DFT-r2SCAN gives Pt4Cu3Zn [I4/mmm] a density of states at the Fermi level with spin-orbit coupling of 0.43 per eV per atom and an E_coh (SOC) of 4.49 eV/atom.
r²SCAN+rVV10 predicts that Ba12Pd5Au [C2/m] has a density of states at the Fermi level with spin-orbit coupling of 0.60 per eV per atom.
DFT-r2SCAN predicts that tetragonal HfTcSn [No. 139] has a density of states at the Fermi level with spin-orbit coupling of 0.35 per eV per atom.
DFT-r2SCAN predicts that tetragonal Sr2RhIr3Sb4 [No. 115] has a density of states at the Fermi level with spin-orbit coupling of 0.43 per eV per atom.
DFT-r2SCAN predicts that hexagonal Zr3Rh2AuZn3 [No. 189] has a density of states at the Fermi level with spin-orbit coupling of 0.62 per eV per atom.
DFT-r2SCAN predicts that rhombohedral Hf2ZnC [No. 160] has a density of states at the Fermi level with spin-orbit coupling of 0.66 per eV per atom and an E_coh (SOC) of 5.86 eV/atom.
DFT-r2SCAN gives La5PtGe2 [Pbam] a density of states at the Fermi level with spin-orbit coupling of 0.66 per eV per atom.
DFT-r2SCAN gives orthorhombic HfTi3Ru4 [No. 47] a density of states at the Fermi level with spin-orbit coupling of 0.23 per eV per atom and an E_coh (SOC) of 6.37 eV/atom.
DFT-r2SCAN gives tetragonal SrCa4Au5 [No. 123] a density of states at the Fermi level with spin-orbit coupling of 0.65 per eV per atom.
DFT-r2SCAN predicts that tetragonal VPd6Au [No. 123] has a density of states at the Fermi level with spin-orbit coupling of 0.99 per eV per atom.
r²SCAN+rVV10 predicts that monoclinic RbNaTlSe2 [No. 12] has a density of states at the Fermi level with spin-orbit coupling of 0.10 per eV per atom.
DFT-r2SCAN predicts that hexagonal Sc6ZnBi2 [No. 189] has a density of states at the Fermi level with spin-orbit coupling of 0.48 per eV per atom.
r²SCAN+rVV10 predicts that NbWSe4 [P-6m2] has a density of states at the Fermi level with spin-orbit coupling of 0.13 per eV per atom.
DFT-r2SCAN gives tetragonal Ta2Al [No. 141] a density of states at the Fermi level with spin-orbit coupling of 0.34 per eV per atom and an E_coh (SOC) of 6.43 eV/atom.
DFT-r2SCAN gives orthorhombic LaInGaSn [No. 47] a density of states at the Fermi level with spin-orbit coupling of 0.46 per eV per atom.
r²SCAN+rVV10 gives rhombohedral ZnScTe [No. 166] a density of states at the Fermi level with spin-orbit coupling of 0.26 per eV per atom.